Computed values

YScAsTe(11$\bar{2}$0) slab in R3m, rhombohedral, 10.0 Å thick layer
functional: optPBE-vdW
density of electronic states g(E) within roughly 0.2 eV on either side of the Fermi level: 0.419 states/eV per atom

SrMgPd in Pnma, (100) surface, 7.5 Å film
functional: r²SCAN+D3(BJ)-ATM
density of electronic states g(E) within roughly 0.2 eV on either side of the Fermi level: 0.410 states/eV per atom

Ti3Mo2Pt in P4/mmm
functional: BEEF-vdW
density of electronic states g(E) within roughly 0.2 eV on either side of the Fermi level: 0.979 states/eV per atom

Ta$_{2}$MoGa(110) slab in P4/mmm, tetragonal, 7.0 Å thick layer
functional: PBEsol
density of electronic states g(E) within roughly 0.2 eV on either side of the Fermi level: 0.729 states/eV per atom